DFT results

[DFT (r2SCAN)] monoclinic ZrO2 (space group P21/c), Cl on O's site next to Nb on Zr's site, charge -2, on the O site with 3 Zr at 2.05 to 2.16 Å: O Bader charge averaged over 2 atoms located 2.1 Å from the center of the defect = -1.26 e, O Bader charge (one atom, 2.5 Å from the defect center) = -1.36 e, O Bader charge (one atom, 2.6 Å from the defect center) = -1.31 e, O Bader charge (one atom, 2.8 Å from the defect center) = -1.36 e, Zr Bader charge (one atom, 2.9 Å from the defect center) = 2.60 e, O Bader charge (one atom, 3.3 Å from the defect center) = -1.36 e
[DFT (r2SCAN)] β-gallium oxide (space group C2/m, monoclinic), Ga-site Ti neighboring the O self-interstitial, net charge +1, Ga and O sites with Ga–O bond lengths of 1.94–2.07 Å (×6) and 1.84–1.94 Å (×3) respectively: O Bader charge (one atom, 3.7 Å from the defect center) = -1.30 e, O Bader charge (one atom, 3.8 Å from the defect center) = -1.29 e, Ga Bader charge (one atom, 3.9 Å from the defect center) = 2.00 e
[r²SCAN on r²SCAN+rVV10 geometries] bare monoclinic HfO2(001), surface O atom (bonded to 2 Hf, and to Al of the adsorbate; 0.1 Å below the adsorbate-free surface's top heavy atom; one of 2 alike) beside intact adsorbed AlCl3, coverage 0.95 per nm² (remark: the surface is metastable, as it has a lower form; at best metastable, as a reacted form is lower): Q_Bader of O (ground state) = -1.46 e, Bader charge on core-ionised O, counting the hole's positive charge = -0.86 e, range of initial-state O 1s core-level shifts among like atoms (max − min) = 0.11 eV
[DFT (r2SCAN)] bixbyite indium oxide (space group Ia-3, cubic), In-site Zn neighboring In-site Zr, charge state 0, on the In site with 6 O neighbors at 2.18 Å and the In site with 6 O neighbors at 2.13–2.23 Å: O Bader charge averaged over 2 atoms located 1.4 Å from the center of the defect = -1.31 e, O Bader charge (one atom, 2.5 Å from the defect center) = -1.28 e, O Bader charge averaged over 2 atoms located 2.8 Å from the center of the defect = -1.31 e, O Bader charge (one atom, 2.9 Å from the defect center) = -1.33 e, In Bader charge (one atom, 2.9 Å from the defect center) = 1.94 e, O Bader charge (one atom, 3.1 Å from the defect center) = -1.32 e
[r²SCAN on r²SCAN+rVV10 geometries] clean (0001) surface of titanium, O atom (in CHO2; bonded to C, and to 3 Ti of the surface; one of 2 alike) of reacted HCOOH (split into CHO2 (on Ti) and H (on Ti)), surface concentration Γ = 0.84 nm⁻² (remark: other products may be lower): Q_Bader of O (ground state) = -1.24 e, Bader charge on core-ionised O, counting the hole's positive charge = -0.78 e, number of electrons gained by the adsorbate on core-hole formation from Bader analysis, which overestimates the charge transfer = 0.55, range of initial-state O 1s core-level shifts among like atoms (max − min) = 0.12 eV
[DFT (r2SCAN)] β-silicon nitride, Si-site Hf neighboring N-site O, charge +1, on the N site with 3 Si at 1.73 Å, atom: O with 2 Si at 1.72 to 1.73 Å and 1 Hf at 2.04 Å, part of the defect: QTAIM atomic charge of O in the ground state = -1.59 e
[DFT (r2SCAN)] Hf0.5Zr0.5O2 (orthorhombic) between two W(001) contacts, O atom (bonded to 1 Hf at 1.98 Å and 1 Zr at 1.99 Å with an angle of 153°; 2.8 Å from the defect's centre; 4.2 Å into the orthorhombic Hf0.5Zr0.5O2 from the electrode's outer plane that the polarization points away from) at N on O's site (1.8 Å into the orthorhombic Hf0.5Zr0.5O2 from the electrode's outer plane that the polarization points away from) in a stack (remark: one small model of the interface): topological (Bader) charge of O in the ground state = -1.29 e, number of electrons gained by the core-ionized atom in bands within ~1 eV of E_F = -0.01
[DFT (r2SCAN)] diamond-cubic germanium, Sb on a lattice site neighboring O at an interstitial site, at the measured lattice, charge +1, atom: O with 2 Ge at 1.79 to 1.80 Å, part of the defect: QTAIM atomic charge of O in the ground state = -1.22 e
[r²SCAN on r²SCAN+rVV10 geometries] bare Cu(111), O atom (in C10H14CuO4; bonded to C, and to Cu of the surface; one of 2 alike) of the adsorbed product of the step Cu(acac)2 → Cu(acac)* + acac*, coverage 1.14 per nm² (remark: the product may have lower forms): Q_Bader of O (ground state) = -1.21 e, Bader charge on core-ionised O, counting the hole's positive charge = -0.76 e, number of electrons gained by the adsorbate on core-hole formation from Bader analysis, which overestimates the charge transfer = 0.62
[r²SCAN on r²SCAN+rVV10 geometries] hydroxyl-terminated α-Al2O3(0001) at a bridging OH coverage of 15.3 nm⁻², O atom (in a molecule with no bond to the surface; bonded to C; accepting 2 H bonds from O) of intact adsorbed tBuCOOH, surface concentration Γ = 0.73 nm⁻²: Q_Bader of O (ground state) = -1.24 e, Bader charge on core-ionised O, counting the hole's positive charge = -0.70 e, number of electrons gained by the adsorbate on core-hole formation from Bader analysis, which overestimates the charge transfer = 0.09
[r²SCAN on r²SCAN+rVV10 geometries] hydroxylated (001) surface of anatase TiO2 with 4.7 terminal OH groups per nm², surface O atom (bonded to H and Ti, and to Hf of the adsorbate; 0.5 Å above the adsorbate-free surface's top heavy atom) beside intact adsorbed HfI4, surface concentration Γ = 0.78 nm⁻² (remark: the real surface's full reconstruction is left out): Q_Bader of O (ground state) = -1.30 e, Bader charge on core-ionised O, counting the hole's positive charge = -0.83 e
[DFT (r2SCAN)] HfZrO4 (space group Pc), N on O's site next to Sr on Hf's site, polar orthorhombic phase, Hf and Zr in alternate (001) planes, charge -1, on the O site with 2 Hf at 2.12 to 2.24 Å and 2 Zr at 2.15 to 2.26 Å: O Bader charge (one atom, 2.8 Å from the defect center) = -1.35 e, Zr Bader charge (one atom, 2.8 Å from the defect center) = 2.63 e, O Bader charge averaged over 2 atoms located 3.0 Å from the center of the defect = -1.33 e, O Bader charge averaged over 2 atoms located 3.2 Å from the center of the defect = -1.32 e, O Bader charge (one atom, 3.3 Å from the defect center) = -1.34 e, O Bader charge (one atom, 3.7 Å from the defect center) = -1.31 e
[DFT (r2SCAN)] single O atom inserted into amorphous Cu50Zr50, in one cell, at the highest saddle of the easiest endless path, with nearby atoms Zr 2.04, Zr 2.05, Zr 2.06, Cu 2.07 Å away (remark: a learned potential made the glass): Bader effective charge of O = -1.34 e, estimated partial volume per O atom = 11.1 Å³, cell magnetic moment with O minus without O = -0.42 μB, largest displacement of any host atom (here Zr) = 0.34 Å
[r²SCAN on r²SCAN+rVV10 geometries] hydroxylated rutile SnO2(110) with surface densities of 4.7 terminal and 4.7 bridging OH per nm², surface O atom (bonded to 2 Sn, and to In of the adsorbate; 0.7 Å below the adsorbate-free surface's top heavy atom) beside the adsorbed product of the step O-InMe2* + H2O → O-InMe(OH)* + CH4 (earlier: InMe3 binds at O-H and loses Me as CH4), surface concentration Γ = 0.78 nm⁻² (remark: the product may have lower forms): Q_Bader of O (ground state) = -1.28 e, Bader charge on core-ionised O, counting the hole's positive charge = -0.79 e
[r²SCAN on r²SCAN+rVV10 geometries] bare InP(110), O atom (bonded to P of the surface) of reacted N2O (split into N2 (with no bond to the surface) and O (on P)), coverage 0.68 per nm² (remark: other products may be lower): Q_Bader of O (ground state) = -1.40 e, Bader charge on core-ionised O, counting the hole's positive charge = -0.85 e, number of electrons gained by the adsorbate on core-hole formation from Bader analysis, which overestimates the charge transfer = 0.43
[DFT (r2SCAN)] hexagonal lanthanum oxide, La-site Hf neighboring La-site Y, charge +1, on the O site with 4 La at 2.37 to 2.45 Å, atom: O with 1 Hf at 2.16 Å, 1 Y at 2.54 Å and 3 La at 2.62 to 3.00 Å, 2.2 Å from the defect: QTAIM atomic charge of O in the ground state = -1.42 e, shift in the QTAIM atomic charge of O from its value in the defect-free crystal = 0.02 e
[DFT (r2SCAN)] wurtzite ZnO (space group P63mc), Cu on Zn's site next to Ga on Zn's site, charge 0: O Bader charge (one atom, 3.4 Å from the defect center) = -1.24 e, Zn Bader charge (one atom, 3.5 Å from the defect center) = 1.27 e, O Bader charge (one atom, 3.5 Å from the defect center) = -1.29 e, Zn Bader charge (one atom, 4.0 Å from the defect center) = 1.26 e, Zn Bader charge averaged over 2 atoms located 4.1 Å from the center of the defect = 1.27 e, Zn Bader charge (one atom, 4.3 Å from the defect center) = 1.27 e
[r²SCAN on r²SCAN+rVV10 geometries] amorphous InGaZnO4 surface at a coverage of 6.9 OH per nm², O atom (in C4H11O3Si; bonded to C and Si) of the adsorbed product of the step O-Si(OEt)3* + H2O → O-Si(OH)(OEt)2* + EtOH (earlier: Si(OEt)4 binds at O-H and loses OEt as EtOH), surface concentration Γ = 0.86 nm⁻² (remark: one small patch, and a learned potential made the glass; the surface is metastable, as it has a lower form; the product may have lower forms): Q_Bader of O (ground state) = -1.38 e, Bader charge on core-ionised O, counting the hole's positive charge = -0.77 e, number of electrons gained by the adsorbate on core-hole formation from Bader analysis, which overestimates the charge transfer = 0.12
[r²SCAN on r²SCAN+rVV10 geometries] (2×2)-O_hcp/Ru(0001) at θ_O = 0.25, surface O atom (bonded to 3 Ru, and to In of the adsorbate; 0.1 Å above the adsorbate-free surface's top heavy atom) beside the adsorbed product of the step InMe3 → InMe2* + Me*, surface concentration Γ = 0.99 nm⁻² (remark: the product may have lower forms): Q_Bader of O (ground state) = -1.07 e, Bader charge on core-ionised O, counting the hole's positive charge = -0.76 e
[r²SCAN on r²SCAN+rVV10 geometries] bare bixbyite Y2O3(111), surface O atom (bonded to H and 3 Y; 0.2 Å above the adsorbate-free surface's top heavy atom) beside reacted hexafluoroacetylacetone (enol) (split into C5HF6O2 (on Y) and H (on O)), coverage 0.52 per nm² (remark: other products may be lower): Q_Bader of O (ground state) = -1.41 e, Bader charge on core-ionised O, counting the hole's positive charge = -0.86 e
[DFT (r2SCAN)] tetragonal hafnium silicate (HfSiO4) (space group I41/amd, tetragonal), Hf-site La neighboring an O vacancy, charge +1, atom: O with 2 Si at 1.66 to 1.75 Å and 1 Hf at 2.30 Å, 4.2 Å from the defect: QTAIM atomic charge of O in the ground state = -1.61 e, shift in the QTAIM atomic charge of O from its value in the defect-free crystal = -0.13 e
[r²SCAN on r²SCAN+rVV10 geometries] bare (10-10) face of GaN, O atom (in C3H7O; bonded to C, and to Ga of the surface) of reacted iPrOH (split into C3H7O (on Ga) and H (on N)), surface concentration Γ = 1.01 nm⁻² (remark: other products may be lower): Q_Bader of O (ground state) = -1.23 e, Bader charge on core-ionised O, counting the hole's positive charge = -0.71 e, number of electrons gained by the adsorbate on core-hole formation from Bader analysis, which overestimates the charge transfer = 0.26
[DFT (r2SCAN)] TaN(001)/a-SiO2/TaN(001) stack with 4.0 extra O atoms per nm², O atom (bonded to 1 Si at 1.60 Å and 1 Ta at 1.88 Å with an angle of 176°; 3.1 Å from the defect's centre; 1.8 Å into the amorphous SiO2 from the electrode's outer plane) at O on N's site (in the electrode's outer plane) in a stack (remark: one small model of the interface): topological (Bader) charge of O in the ground state = -1.46 e, number of electrons gained by the core-ionized atom in bands within ~1 eV of E_F = -0.02
[r²SCAN on r²SCAN+rVV10 geometries] low-cristobalite SiO2 (101) facet carrying trimethylsilyloxy groups at 2.4/nm² and OH at 2.4/nm², surface O atom (bonded to 2 Si, and to S of the adsorbate; 2.7 Å below the adsorbate-free surface's top heavy atom) beside adsorbed atomic S, surface concentration Γ = 0.61 nm⁻² (remark: one of several forms of this termination; at best metastable, as a reacted form is lower): Q_Bader of O (ground state) = -1.45 e, Bader charge on core-ionised O, counting the hole's positive charge = -0.89 e
[r²SCAN on r²SCAN+rVV10 geometries] Si0.5Ge0.5(100)-2×1 with 1 ML of Cl (one on every dimer atom), O atom (bonded to Si and Ge of the surface) of reacted O3 (split into 2 × O (on Si) and O (on Ge and Si)), surface concentration Γ = 0.82 nm⁻² (remark: one random arrangement of the alloy; other products may be lower): Q_Bader of O (ground state) = -1.46 e, Bader charge on core-ionised O, counting the hole's positive charge = -0.87 e, number of electrons gained by the adsorbate on core-hole formation from Bader analysis, which overestimates the charge transfer = 0.42
[r²SCAN on r²SCAN+rVV10 geometries] amorphous Ta2O5 surface at a coverage of 4.7 OH per nm², surface O atom (bonded to Ta, and to Zr of the adsorbate; accepting an H bond from O; 1.2 Å below the adsorbate-free surface's top heavy atom) beside the adsorbed product of the step O-H* + Zr(NMe2)4 → O-Zr(NMe2)3* + HNMe2, surface concentration Γ = 0.79 nm⁻² (remark: one small patch, and a learned potential made the glass; the surface is metastable, as it has a lower form; the product may have lower forms): Q_Bader of O (ground state) = -1.22 e, Bader charge on core-ionised O, counting the hole's positive charge = -0.75 e
[DFT (r2SCAN)] monoclinic HfO2(010) between W(110) electrodes with 5.6 more O per nm², added O atom (bonded to 3 W at 2.07 to 2.19 Å and 2 Hf at 2.28 to 2.78 Å; 1.3 Å outside the electrode's outer plane) at interstitial O (1.3 Å outside the electrode's outer plane) in a stack (remark: one small model of the interface): topological (Bader) charge of O in the ground state = -1.27 e